HSE06 run on a Ge vacancy with added 4 H near the interface of pseudomorphic Si0.5Ge0.5 on Si(001), 3.5 Å into the Si0.5Ge0.5 from interface 1 (remark: one site in one model; a nearby site is lower; a lower state of another sort isn't counted; not checked against measurements) finished: −ΔE for the capture of 4 free H atoms, with q = 0 before and after capture = 10.92 eV, binding energy relative to 4 free H atoms (positive if bound), Fermi level at the VBM of Si₀.₅Ge₀.₅ = 10.92 eV
HSE06 run on Si vacancy with added 4 H near the interface of Si₄O₅N₂ on Si(001), located in Si, interface 1 at a distance of 3.4 Å (remark: one site in one model; a nearby site is lower; a lower state of another sort isn't counted; a broken-symmetry spin state; not checked against measurements) finished: −ΔE for the capture of 4 free H atoms, with q = 0 before and after capture = 12.64 eV, binding energy vs. 4 free H atoms (bound if > 0), Fermi energy at the centre of the Si gap = 12.64 eV